Simulation summary

Formula, Space group, Case, Theory, Calculated band gap [eV]
Mg3CdO4, Cm, at 6 GPa, HSE06@PBE, 2.94